{"formula": "BiPd5As", "sg": "P4/mmm", "case": "neutral bismuth antisite on the arsenic site (Bi_{As}), supercell size: 28 atoms", "xc": "r2SCAN+SOC", "N(E) within ~0.4 eV of EF [states/eV per atom]": 0.500}
{"formula": "RhPt", "sg": "I41/amd", "case": "(110) surface, 8.2 Å film", "xc": "DFT (r2SCAN)", "average nearest-neighbor distance [angstrom]": 2.625, "film thickness (nucleus to nucleus) [angstrom]": 6.648, "shortest interatomic contact [angstrom]": 2.583}
{"formula": "Mg3Ag2Ga9", "sg": "C2/m", "xc": "hybrid DFT (HSE06)", "N(E) within ~0.4 eV of EF [states/eV per atom]": 0.246}
{"formula": "Ir2Nb3Ti3", "sg": "R32", "case": "neutral niobium antisite on the iridium site (Nb_{Ir}), supercell size: 32 atoms", "xc": "DFT (r2SCAN)", "avg. 1NN radial relaxation around the defect (+ outward, − inward) [angstrom]": 0.040, "maximum change in position of a host atom [angstrom]": 0.066}
{"formula": "SiC2N4", "sg": "Pn-3m", "xc": "B1WC", "computed largest spacing between adjacent energy levels near the Fermi level [eV]": 5.645, "computed energy separation between the highest filled and lowest empty states [eV]": 5.645}
{"formula": "Ba2NiPtO6", "sg": "P3m1", "xc": "DFT (r2SCAN)", "remark": "doubtful", "electron effective mass [m₀]": 1.92}
{"formula": "Fe5Pt3PdNi", "sg": "P4mm", "case": "(110) surface, 7.5 Å film", "xc": "hybrid DFT (HSE06)", "computed VBM–CBM gap [eV]": 0.00}
{"formula": "WHfMn2O8(010) surface", "sg": "Cmmm", "case": "7.0 Å slab", "xc": "HSEsol", "remark": "not the ground state", "E_vac − E_VBM [eV]": 7.95}